With PBEsol+DMFT at 300 K with a fixed double counting, paramagnetic, we obtain for ScCoPdIn in P4/nmm (double counting: fixed, bands: pbesol, kelvin: 300) a paramagnet's gap by DMFT of 0.0 eV, a mass enhancement by DMFT of 2.24, an electronic heat capacity coefficient γ by DMFT, per formula unit of 24.1 mJ/(mol K²), a paramagnet's largest lasting local moment along one axis by DMFT of 0.48 μB and a largest instantaneous local moment along one axis by DMFT of 1.50 μB.
With r2SCAN+DMFT at 600 K, paramagnetic, we obtain for rhombohedral lithium niobium oxide (Li3Nb2O6) in R32, #155 (double counting: following, bands: r2scan, kelvin: 600) a paramagnet's gap by DMFT of 0.0 eV, a mass enhancement by DMFT of 1.30, an electronic heat capacity coefficient γ by DMFT, per formula unit of 15.0 mJ/(mol K²), a paramagnet's largest lasting local moment along one axis by DMFT of 0.20 μB and a largest instantaneous local moment along one axis by DMFT of 1.40 μB.
With r2SCAN+DMFT at 600 K with J = 0.2 eV and a fixed double counting, paramagnetic, we obtain for hexagonal VSi2N4 in P63/mmc, #194 (j: 0.2, double counting: fixed, bands: r2scan, kelvin: 600) a paramagnet's gap by DMFT of 0.0 eV, a mass enhancement by DMFT of 1.43, an electronic heat capacity coefficient γ by DMFT, per formula unit of 12.0 mJ/(mol K²), a paramagnet's largest lasting local moment along one axis by DMFT of 0.36 μB and a largest instantaneous local moment along one axis by DMFT of 1.58 μB.
With PBEsol+DMFT at 600 K with a fixed double counting, paramagnetic, we obtain for tetragonal niobium cobalt carbide (Nb2CoC2) in I4/mmm, #139 (double counting: fixed, bands: pbesol, kelvin: 600) a paramagnet's gap by DMFT of 0.0 eV, a mass enhancement by DMFT of 3.83, an electronic heat capacity coefficient γ by DMFT, per formula unit of 62.4 mJ/(mol K²), a paramagnet's largest lasting local moment along one axis by DMFT of 0.86 μB and a largest instantaneous local moment along one axis by DMFT of 1.66 μB.
With r2SCAN+DMFT at 600 K with a fixed double counting, paramagnetic, we obtain for cubic titanium vanadium iron antimonide (Ti3VFe4Sb4) in P-43m, #215 (double counting: fixed, bands: r2scan, kelvin: 600) a paramagnet's gap by DMFT of 0.0 eV, a paramagnet's largest lasting local moment along one axis by DMFT of 0.82 μB and a largest instantaneous local moment along one axis by DMFT of 1.83 μB.
Calculations on monoclinic Zr2Nb4Mn12Ga9C9 in C2/m, #12 (double counting: fixed, bands: r2scan, kelvin: 600) with r2SCAN+DMFT at 600 K with a fixed double counting, paramagnetic yield a paramagnet's gap by DMFT of 0.0 eV, a paramagnet's largest lasting local moment along one axis by DMFT of 0.83 μB and a largest instantaneous local moment along one axis by DMFT of 2.13 μB.